Calculations on CaF2-type nickel disilicide (+3% axial strain in the [001] direction) with r²SCAN (remark: without LO-TO splitting) yield a highest Γ-point phonon frequency of 344 cm⁻¹.
With GGA-PBEsol, we obtain for anhydrite (CaSO4) in Cmcm (-4.5% biaxial strain in the (010) plane, other dimensions held) an E$_{strain}$ of 32.55 meV/atom and an average in-plane stress (tensile positive) of -9.748 GPa.
With GGA-PBEsol, we obtain for W$_{5}$Nb$_{2}$ in C2/m, #12 a unit cell dimension a of 9.546 angstrom, a cell parameter along the b axis of 4.502 angstrom, a cell parameter along the c axis of 5.280 angstrom, a density of 16.26 g/cc, a ⟨d$_{NN}$⟩ of 2.746 angstrom and a lattice angle β of the conventional cell of 95.84 degrees.
Calculations on a sheet of Ga$_{2}$AlSb$_{3}$Se$_{9}$ with GGA-PBEsol yield a ⟨d$_{NN}$⟩ of 2.635 angstrom, a thickness between the outermost atoms of 6.432 angstrom, a unit cell dimension a of 6.647 angstrom and a mean first-shell distance at the Se site of 2.746 angstrom.
As measured, Mg (P63/mmc) has a Poisson's ratio of 0.29 (isotropic). Calculations on body-centered cubic elemental magnesium with r2SCAN+D3(BJ) yield a Poisson's ratio (Hill) of 0.356.
With PBE0, we obtain for ScYN$_{2}$ in P4/mmm, #123 ([110] axis strained by +1.6%, remaining dimensions unchanged) a theoretical direct band gap of 1.708 eV.
With PET-MAD-S 1.6 (machine-learned potential), we obtain for Na2FBr in Pmmn a volume of 19.3 Å³/atom.
With DFT-LDA, we obtain for IrLiCs$_{2}$C$_{6}$N$_{6}$ in Fm$\bar{3}$m, #225 ((001)-plane biaxial strain: +3.6%) an effective mass of electrons of 0.57 m0.
With GGA-PBE, we obtain for Al$_{6}$PAs$_{3}$Sb$_{2}$ in P3m1, #156 ((10$\bar{1}$0)-plane biaxial strain: -0.8%) a harmonic mean of the directional hole effective masses of 0.266 m0, an E$_{strain}$ of 1.357 meV/atom and an average in-plane stress (tensile positive) of -1.054 GPa.
Calculations on Zn2HfTiO6 in C2/m with GGA-PBE yield a heat of formation of -2.47 eV/atom.
Calculations on FeNiSi4 in R-3m with r2SCAN+rVV10 yield a mean density of states in a window of roughly ±0.2 eV centred on E$_{F}$ of 0.386 states/eV per atom.
Experimentally, TlCl (Pm-3m) has a band gap of 3.22 eV (indirect). With GGA-PBEsol, we obtain for TlCl in F-43m a theoretical bandgap of 3.07 eV.